{"formula": "RhRuCoNb", "sg": "Pmmm", "xc": "r2SCAN", "elastic shear modulus [GPa]": 117, "elastic modulus (E) [GPa]": 301, "Poisson's coefficient ν": 0.29, "calculated density [g/cm^3]": 10.7, "B [GPa]": 237, "universal elastic anisotropy (AU)": 1.0}
{"formula": "Ba2Bi3", "sg": "P4/mbm", "xc": "r2SCAN+rVV10", "Ba-site Vzz [×10²¹ V/m²]": 4.73, "EFG asymmetry parameter η at the Ba site": 0.04, "magnitude of the Ba quadrupole coupling constant [MHz]": 27.0, "highest Ba NQR frequency [MHz]": 13.5}
{"formula": "C16H12AgClN2O4S", "sg": "P-1", "xc": "HSE06", "computed Eg [eV]": 3.76}
{"formula": "Ag2MnSe3", "sg": "C2/c", "xc": "r2SCAN", "atomic volume [Å³ per atom]": 21.9}
{"formula": "NbMo2Te6", "sg": "C2/m", "xc": "r2SCAN+rVV10", "plasma frequency ωp [eV]": 0.51, "r.m.s. Fermi speed [×10⁵ m/s]": 2.50, "ρ0 × λ [×10⁻¹⁶ Ω m²]": 497, "smallest intraband plasma frequency [eV]": 0.18, "largest principal plasma frequency [eV]": 0.66, "ρλ product along the best axis [×10⁻¹⁶ Ω m²]": 311}
{"formula": "NdAl3(BO3)4", "sg": "C2/c", "xc": "r2SCAN", "mean atoms-in-molecules (AIM) charge on Nd [e]": 2.29, "mean atoms-in-molecules (AIM) charge on Al [e]": 2.61, "mean atoms-in-molecules (AIM) charge on B [e]": 2.43, "mean atoms-in-molecules (AIM) charge on O [e]": -1.65}
{"formula": "CaCuZn4", "sg": "Pmma", "xc": "r2SCAN", "imaginary part of the interband dielectric function at 3 eV": 10, "imaginary part of the interband dielectric function at 5 eV": 3.4}
{"formula": "LaBaLiCl6", "sg": "P-31c", "xc": "r2SCAN+rVV10", "ab-plane hole mass [m0]": 21, "c-axis hole effective mass [m0]": 5.3}